Computed values

HSE06 gives GaScIn2N4 (gallium scandium indium nitride) (Cm, No. 8) a shortest N–X distance (X in the first shell) of 2.149 Å and a largest N–ligand distance in the first coordination shell of 2.378 Å.